DFT results

CsBe₂VCl₈ in R3̄, #148 by r²SCAN+U+rVV10 → convex hull distance ΔE_hull 39 meV per atom, crystal density 2.89 g cm⁻³